Computed values

DFT-PBEsol predicts that Au2In3 (space group C2/m) (on the lattice of Cu2In3) has a mean distance to the nearest neighbour of 2.759 Å and a mean distance from the Au site to its 6 nearest neighbours of 2.766 Å. DFT-PBEsol gives PbSe (space group #225) (using the PbS cell parameters) a mean distance to the nearest neighbour of 2.951 Å and a mean distance from the Se site to its 6 nearest neighbours of 2.951 Å. DFT (LDA) predicts that a two-dimensional (2D) nanosheet of ZrS2 has a mean distance to the nearest neighbour of 2.535 Å, a height between the outermost atoms of 2.888 Å, a lattice constant a of 3.609 Å and a mean distance from the S site to its 3 nearest neighbours of 2.535 Å. rev-vdW-DF2 gives PbZrO3 (space group #99) (using the PbTiO3 cell parameters) a mean distance to the nearest neighbour of 2.079 Å and a mean distance from the Zr site to its first shell of neighbours of 1.947 Å. DFT-PBEsol gives a sheet of VMoSe3Te a mean distance to the nearest neighbour of 2.506 Å, a height between the outermost atoms of 3.520 Å, a lattice constant a of 3.321 Å, a lattice constant b of 5.723 Å and a mean distance from the V site to its 6 nearest neighbours of 2.504 Å. DFT-PBEsol predicts that Ga4SbAs2P (space group #111) (using the Al4SbAs2P cell parameters) has a mean distance to the nearest neighbour of 2.450 Å and a mean distance from the Ga site to its 4 nearest neighbours of 2.488 Å. DFT-PBEsol predicts that SnSi3 (space group #160) (+3% [0001] uniaxial strain, lateral dimensions fixed) has a mean distance to the nearest neighbour of 2.440 Å, a shortest distance from Si to its first shell of neighbours of 2.383 Å and a longest distance from Si to its first shell of neighbours of 2.652 Å. DFT-PBE gives In2PSb (space group C222) (on the lattice of In2AsSb) a mean distance to the nearest neighbour of 2.886 Å and a mean distance from the P site to its 6 nearest neighbours of 2.934 Å. PBE+D3(BJ) predicts that In2GaTe2S2 (space group #6) (+3% [100] uniaxial strain, lateral dimensions fixed) has a mean distance to the nearest neighbour of 2.592 Å, a shortest distance from Ga to its first shell of neighbours of 2.268 Å and a longest distance from Ga to its first shell of neighbours of 3.174 Å. DFT-PBEsol predicts that Sr2TiMnO6 (space group P4/mmm) (+1.6% biaxial strain in the (001) plane, other dimensions held) (remark: not the ground state) has a mean distance to the nearest neighbour of 2.082 Å, a shortest distance from O to its first shell of neighbours of 1.871 Å and a longest distance from O to its first shell of neighbours of 1.959 Å. DFT-r2SCAN gives Zr2WMo3N6 (space group #156) (+2% biaxial strain in (11-20), no Poisson relaxation) a mean distance to the nearest neighbour of 2.218 Å, a shortest distance from N to its first shell of neighbours of 2.184 Å and a longest distance from N to its first shell of neighbours of 2.380 Å. DFT-PBEsol predicts that ZnWO4 (space group P2/c) (+3% shear strain between [100] and [010]) has a mean distance to the nearest neighbour of 1.877 Å, a shortest distance from Zn to its first shell of neighbours of 2.019 Å and a longest distance from Zn to its first shell of neighbours of 2.250 Å. DFT-PBEsol predicts that TiW (space group Pm-3m) (+1% biaxial strain in the (001) plane, other dimensions held) has a mean distance to the nearest neighbour of 2.738 Å, a shortest distance from W to its first shell of neighbours of 2.738 Å and a longest distance from W to its first shell of neighbours of 2.738 Å. DFT-r2SCAN predicts that Cu3Al (space group #59) (-3% biaxial strain in (001), no Poisson relaxation) has a mean distance to the nearest neighbour of 2.486 Å, a shortest distance from Al to its first shell of neighbours of 2.490 Å and a longest distance from Al to its first shell of neighbours of 2.567 Å. PBE+D3(BJ) predicts that In2SbBi (space group #99) (+2.4% biaxial strain in (110), no Poisson relaxation) has a mean distance to the nearest neighbour of 3.095 Å, a shortest distance from In to its first shell of neighbours of 3.081 Å and a longest distance from In to its first shell of neighbours of 3.928 Å. PBE+D3(BJ) predicts that InGaS2 (space group #160) (+2% biaxial strain in (0001), no Poisson relaxation) has a mean distance to the nearest neighbour of 2.463 Å, a shortest distance from Ga to its first shell of neighbours of 2.409 Å and a longest distance from Ga to its first shell of neighbours of 2.635 Å. DFT-PBEsol gives YAg2Al3 (space group #191) (using the YNi2Al3 cell parameters) a mean distance to the nearest neighbour of 2.540 Å and a mean distance from the Ag site to its 6 nearest neighbours of 2.473 Å. DFT-r2SCAN gives Ru2Pt (space group #12) (strained +6.75% in shear between [001] and [010]) a mean distance to the nearest neighbour of 2.593 Å, a shortest distance from Pt to its first shell of neighbours of 2.661 Å and a longest distance from Pt to its first shell of neighbours of 2.895 Å. DFT-PBEsol predicts that Ga2Al2GeO8 (space group #8) (+2% [001] uniaxial strain, lateral dimensions fixed) has a mean distance to the nearest neighbour of 1.840 Å, a shortest distance from O to its first shell of neighbours of 1.772 Å and a longest distance from O to its first shell of neighbours of 2.094 Å. DFT-PBEsol predicts that a sheet of WMoTe4 (+2.4% biaxial strain in its plane) has a mean distance to the nearest neighbour of 2.737 Å, a height between the outermost atoms of 4.084 Å, a shortest distance from W to its first shell of neighbours of 2.694 Å and a longest distance from W to its first shell of neighbours of 2.897 Å. DFT-PBE gives HfZrO4 (space group #115) (-1.5% biaxial strain in (001), no Poisson relaxation) a mean distance to the nearest neighbour of 2.059 Å, a shortest distance from O to its first shell of neighbours of 2.053 Å and a longest distance from O to its first shell of neighbours of 2.064 Å. DFT-PBE gives Ti2CSn (space group #194) (using the Hf2CSn cell parameters) a mean distance to the nearest neighbour of 2.458 Å and a mean distance from the Ti site to its 3 nearest neighbours of 2.214 Å. DFT-PBE gives W3MoFe8 (space group #156) (+2% biaxial strain in (10-10), no Poisson relaxation) (remark: doubtful) a mean distance to the nearest neighbour of 2.462 Å, a shortest distance from Fe to its first shell of neighbours of 2.289 Å and a longest distance from Fe to its first shell of neighbours of 2.433 Å. DFT-PBEsol gives HfSnS4 (space group #11) (using the HfTiS4 cell parameters) a mean distance to the nearest neighbour of 2.521 Å and a mean distance from the Sn site to its 7 nearest neighbours of 2.608 Å.